Calculated properties

* BuPO3H2 adsorbed on Ru(0001), with a quarter layer of O in hcp hollows (2×2), intact molecule, surface coverage 0.57 nm^-2: rev-vdW-DF2 d_min(O_ads-Ru_surf) 2.09 Å